Simulation summary

parallel-stacked CdI2-type ZnBr2-on-HfSe2 bilayer, AbC AbC, stacking written from the bottom layer up, anion sites capitalized, lattice mismatch fully accommodated by strain / rev-vdW-DF2 with spin-orbit coupling (remark: not checked against measurements) / E_VBM(Γ) − E_vac (top side): -5.397 eV / VBM weight on layer 1 from the bottom: 100 % / VBM weight on layer 2 from the bottom: 0.00 % / E_CBM at M w.r.t. the vacuum above the top surface: -5.078 eV / proportion of the conduction-band-edge state localised in layer 1 from the bottom: 99 % / proportion of the conduction-band-edge state localised in layer 2 from the bottom: 1 %